r2SCAN+rVV10 gives initially bare AlN(10-10) after substitution of 3.2 N per nm², each by 3 Br (surface unit cell of 0.93 nm²) (remark: a rebuilt layer, which a real surface needn't reach; from a provisional projection) a back-bond strength as mean ICOHP before modification, Al–N bonds that stay intact at surface Al bonding to 1 added Br of -5.92 eV and a ⟨ICOHP⟩ of intact Al–N backbonds, after modification, surface Al with 1 added Br of -5.79 eV. r2SCAN+rVV10 gives initially bare β-Si3N4(10-10), after replacing 2.3 N per nm² by 3 Cl each (1.32 nm² cell) (remark: a rebuilt layer, which a real surface needn't reach; from a provisional projection) a back-bond strength as mean ICOHP before modification, Si–N bonds that stay intact at surface Si bonding to 1 added Cl of -8.18 eV and a ⟨ICOHP⟩ of intact Si–N backbonds, after modification, surface Si with 1 added Cl of -8.39 eV. r2SCAN+rVV10 gives TiN (100) surface, bare before adsorption, with 1.4 × 10¹⁴ Br atoms/cm² adsorbed (surface unit cell of 0.71 nm²) (remark: from a provisional projection) a back-bond strength as mean ICOHP before modification, Ti–N bonds that stay intact at surface Ti bonding to 1 added Br of -3.52 eV and a ⟨ICOHP⟩ of intact Ti–N backbonds, after modification, surface Ti with 1 added Br of -3.11 eV. r2SCAN+rVV10 predicts that initially bare cubic TaN(100), after replacing 5.2 N per nm² by 3 F each (0.77 nm² cell) (remark: a rebuilt layer, which a real surface needn't reach; from a provisional projection; r2SCAN+rVV10's magnetism here may be an artefact; the slab may be too thin; the starting surface has a lower form) has a mean Ta–N back-bond ICOHP on the unmodified surface (bonds that stay intact, surface Ta later lifted and bonded to 1 added F) of -3.18 eV and an avg. intact Ta-N back-bond ICOHP (after modification, lifted surface Ta bonded to 1 added F) of -4.14 eV. r2SCAN+rVV10 gives HCl-adsorbed GaN(10-10) (surface density 9.1 HCl nm⁻², no preadsorbed species) (surface unit cell of 0.99 nm²) (remark: a rebuilt layer, which a real surface needn't reach; from a provisional projection) a back-bond strength as mean ICOHP before modification, Ga–N bonds that stay intact at surface Ga bonding to 1 added Cl of -6.69 eV and a ⟨ICOHP⟩ of intact Ga–N backbonds, after modification, surface Ga with 1 added Cl of -5.49 eV.